DFT results

formula	space group	system	theory	remark	result
orthorhombic La1 Te3 Y1	Cmcm, #63	self-trapped electron polaron	r²SCAN+rVV10	no self-trapped carrier was found	trapping energy E_trap 0.00 eV
MgSiO3 perovskite	-	self-trapped electron polaron	DFT-r2SCAN	-	trapping energy E_trap 0.03 eV; trap level below the conduction band edge 2.73 eV; lattice distortion energy 2.70 eV
monoclinic Ca5 Mg1 Te6	C2/m, #12	self-trapped electron polaron	r²SCAN+rVV10	no self-trapped carrier was found	trapping energy E_trap 0.00 eV
triclinic Ce1 Hf3 O8	P1, #1	hole self-trapping	DFT-r2SCAN	-	trapping energy E_trap 0.57 eV; E_t − E_v 1.48 eV; lattice distortion energy 0.91 eV; hopping energy barrier E_hop 0.31 eV
trigonal K2 O3 Te1	P-3, #147	self-trapped electron polaron	DFT-r2SCAN	-	trapping energy E_trap 0.63 eV; trap level below the conduction band edge 1.70 eV; lattice distortion energy 1.07 eV
triclinic Ba1 F12 Sb2	P-1, #2	hole self-trapping	r²SCAN+rVV10	-	trapping energy E_trap 1.55 eV; E_t − E_v 4.25 eV; lattice distortion energy 2.70 eV
HgCd2SeS2	Cmc21	self-trapped electron	r²SCAN+rVV10	no self-trapped carrier was found	trapping energy E_trap 0.00 eV
paracostibite CoSbS	-	self-trapped electron polaron	DFT-r2SCAN	no self-trapped carrier was found	trapping energy E_trap 0.00 eV
triclinic Nb2 S9	P-1, #2	hole self-trapping	r²SCAN+rVV10	-	trapping energy E_trap 0.09 eV; E_t − E_v 0.29 eV; lattice distortion energy 0.20 eV
monoclinic Se3 Zr1	P21/m, #11	self-trapped electron polaron	r²SCAN+rVV10	no self-trapped carrier was found	trapping energy E_trap 0.00 eV
triclinic C6H6N4O3Pb	P-1, #2	self-trapped electron polaron	r²SCAN+rVV10	the carrier may be free	trapping energy E_trap 0.47 eV; trap level below the conduction band edge 1.05 eV; lattice distortion energy 0.58 eV; hopping energy barrier E_hop 0.47 eV
rhombohedral S2 Zr1	R-3m, #166	self-trapped electron polaron	r²SCAN+rVV10	no self-trapped carrier was found	trapping energy E_trap 0.00 eV
monoclinic Ca2 O8 Ti3	C2/m, #12	hole self-trapping	DFT-r2SCAN	-	trapping energy E_trap 0.71 eV; E_t − E_v 2.05 eV; lattice distortion energy 1.34 eV
3R beta-CuSCN	R3m, #160	hole self-trapping	DFT-r2SCAN	no self-trapped carrier was found	trapping energy E_trap 0.00 eV
delafossite AgInO2	-	hole self-trapping	DFT-r2SCAN	no self-trapped carrier was found	trapping energy E_trap 0.00 eV
C14H12Ag2N8S2	Aea2	self-trapped electron	r²SCAN+rVV10	the carrier may be free	trapping energy E_trap 0.23 eV; trap level below the conduction band edge 0.63 eV; lattice distortion energy 0.36 eV; hopping energy barrier E_hop 0.23 eV
monoclinic B12 Ca1 H12	C2/c, #15	hole self-trapping	DFT-r2SCAN	-	trapping energy E_trap 0.61 eV; E_t − E_v 1.70 eV; lattice distortion energy 1.09 eV; hopping energy barrier E_hop 0.61 eV
Ge4Se9	Pca21	self-trapped hole	r²SCAN+rVV10	-	trapping energy E_trap 0.16 eV; E_t − E_v 0.69 eV; lattice distortion energy 0.53 eV; hopping energy barrier E_hop 0.16 eV
AgScSe2	P-3m1	self-trapped hole	DFT-r2SCAN	no self-trapped carrier was found	trapping energy E_trap 0.00 eV
tetragonal P4 Si1 Sn1 Zn2	I-4, #82	hole self-trapping	DFT-r2SCAN	no self-trapped carrier was found	trapping energy E_trap 0.00 eV
monoclinic Ag1 As1 O5 Sn1	C2/c, #15	self-trapped electron polaron	DFT-r2SCAN	no self-trapped carrier was found	trapping energy E_trap 0.00 eV
LaMg3Bi3	R-3	self-trapped electron	r²SCAN+rVV10	no self-trapped carrier was found	trapping energy E_trap 0.00 eV
monoclinic P8 Sr5	C2/m, #12	hole self-trapping	r²SCAN+rVV10	no self-trapped carrier was found	trapping energy E_trap 0.00 eV
monoclinic I2 O1 Ta1	C2/m, #12	self-trapped electron polaron	r²SCAN+rVV10	no self-trapped carrier was found	trapping energy E_trap 0.00 eV